Nb8B4Sn2SeS (Imm2)
functional: SevenNet-l3i5 (machine-learned potential)
B0: 110 GPa

Nb3Si2 (P4/mbm), Sr substituting for Nb (6-fold site), 1 in 18
functional: r2SCAN meta-GGA
density of states N(E) averaged over approximately EF ± 0.4 eV: 0.489 states/eV per atom

tantalum vanadium nitride TaV3N3 (No. 12)
functional: PET-OMat-S (machine-learned potential)
mean atomic volume: 10 A^3/atom

niobium chromium selenide NbCr2Se6, neutral vacant Se site (next to 1 Cr and 2 Nb) in a sheet, 27 atoms/cell
functional: HSE06 hybrid DFT
total spin magnetic moment of the cell: 15.55 μB
largest on-site spin moment: 2.916 μB

Ba-Ag-In compound BaAg3In4 (No. 123)
functional: HSE12
density of states N(E) averaged over approximately EF ± 0.4 eV: 0.361 states/eV per atom

CsRbO2Cl(010) slab (No. 8), 9.7 Å thick layer
functional: r2SCAN+D3(BJ)
electron work function: 4.1 eV

Hf-Zr-In compound HfZr2In (No. 123)
functional: PET-OMat-S (machine-learned potential)
mean atomic volume: 22 A^3/atom

rhodium bismuth sulfide RhBiS2 (No. 166), neutral antisite Bi on the S sublattice, 28 atoms/cell
functional: HSE06 hybrid DFT
remark: doubtful
density of states N(E) averaged over approximately EF ± 0.4 eV: 0.215 states/eV per atom

Si2GeO6 (No. 21)
functional: r2SCAN meta-GGA
average nearest-neighbor distance around Ge (CN = 4): 1.727 Å

tantalum niobium molybdenum sulfide TaNb2MoS8 (No. 25), neutral vacant Nb site (site 1 of 2), 24-atom supercell, elemental reference states
functional: OFR2
remark: doubtful: it includes the strain energy of another functional's geometry
energy of formation: 5.8 eV

chalcopyrite AgInS2, O substituting for S, sublattice concentration 1/16
functional: HSE06 hybrid DFT
theoretical width of the largest electronic gap close to EF: 1.415 eV
theoretical gap between the highest occupied and lowest unoccupied levels: 1.415 eV
observed: undoped AgInS2 (chalcopyrite, I-42d): band gap 1.9 eV

niobium telluride NbTe5 (No. 63), neutral antisite Te on the Nb sublattice, 36 atoms/cell
functional: rev-vdW-DF2
density of states N(E) averaged over approximately EF ± 0.4 eV: 0.434 states/eV per atom

La2Ni2GeSi (No. 99), In substituting for Si, sublattice concentration 1/4
functional: GGA-PBEsol
density of states N(E) averaged over approximately EF ± 0.4 eV: 0.834 states/eV per atom

scandium telluride Sc5Te3 (No. 162), In substituting for Sc (5-fold site), sublattice concentration 1/30
functional: HSE06 hybrid DFT
density of states N(E) averaged over approximately EF ± 0.4 eV: 0.588 states/eV per atom

Pd-Ni-Ag-Sn compound Pd6NiAg2Sn3 (No. 12)
functional: r2SCAN meta-GGA
remark: doubtful: it includes the strain energy of another functional's geometry
formation energy referenced to the P4/mmm phases of Pd2NiSn and Pd2AgSn: 10.64 meV atom⁻¹

Sr3Co2O4Cl2 (No. 139)
functional: GGA-PBEsol
B0: 70 GPa

Sr2NF, (001) film, about 13 Å thick
functional: GGA-PBEsol
unit-cell parameter a: 7.472 Å
b lattice parameter: 7.472 Å
average distance from each atom to its closest neighbor: 2.535 Å
vertical distance between the top and bottom atoms: 10.64 Å

tetragonal Ta5Si3, Pb substituting for Si (9-fold site), 8.33% Pb substitution
functional: r2SCAN meta-GGA
density of states N(E) averaged over approximately EF ± 0.4 eV: 0.354 states/eV per atom

Pd-Ag-Sn compound Pd3Ag2Sn (No. 10)
functional: vdW-DF2
density of states N(E) averaged over approximately EF ± 0.4 eV: 0.330 states/eV per atom

wurtzite InAs (No. 186), Si substituting for As, 6.25% Si substitution
functional: HSE06 hybrid DFT
remark: doubtful
total spin magnetic moment of the cell: 0.250 μB
largest on-site spin moment: 0.041 μB

NiAs-type ScTe(11-20) slab, 18.2 Å thick layer
functional: r2SCAN meta-GGA
density of states N(E) averaged over approximately EF ± 0.2 eV: 0.718 states/eV per atom

rhodium silicide Rh5Si3 (No. 55), (010) face, 15.2 Å thick layer
functional: r2SCAN meta-GGA
average distance from each atom to its closest neighbor: 2.364 Å
slab thickness between the outermost nuclei: 14.36 Å
minimum interatomic distance: 2.299 Å

AlB2N3 (P63mc), Zn substituting for Al, 25% Zn
functional: r2SCAN meta-GGA
unit-cell parameter a: 2.726 Å
cell parameter along the c axis: 13.81 Å
⟨d⟩ from the doped site to its 4 NNs: 1.941 Å
lattice volume change on a per-atom basis: 0.045 %

MgHN(110) slab (No. 40), 5.3 Å thick layer
functional: WC
VBM depth below vacuum: 4.4 eV

Hf-Fe-Al compound HfFe4Al (No. 216), W substituting for Hf, sublattice concentration 1/4
functional: PBEsol+DMFT
largest persistent d-electron local moment in the paramagnet: 1.102 μB
max. d-shell μ_inst: 2.051 μB

orthogersdorffite (NiAsS), (100) face, 11.2 Å thick layer
functional: MS1
remark: doubtful: it includes the strain energy of another functional's geometry
γ_surf: 0.4 J m-2

ordered MgSe0.5Te0.5 (No. 160)
functional: HSE12
theoretical bandgap energy: 2.9 eV

Hf2CrN3 (I4/mmm)
functional: HSEsol
theoretical bandgap energy: 0.0 eV

ordered Zr3In0.75Ga0.25 (No. 123), neutral vacant In site (site 2 of 2), 32 atoms/cell
functional: r2SCAN meta-GGA
density of states N(E) averaged over approximately EF ± 0.4 eV: 0.941 states/eV per atom

V11Ru (C2/m), W substituting for V (site 1 of 5), 1 in 22
functional: GGA-PBEsol
energy of substitution: 0.0 eV

Ga4AlP3As2 (No. 8)
functional: HSE06 hybrid DFT
theoretical width of the largest electronic gap close to EF: 2.116 eV
theoretical gap between the highest occupied and lowest unoccupied levels: 2.116 eV

Mg3Ga2Si3N8 (No. 81), neutral vacant Mg site (site 2 of 2), 32-atom supercell, elemental reference states
functional: optPBE-vdW
remark: doubtful: it includes the strain energy of another functional's geometry
energy of formation: 6.2 eV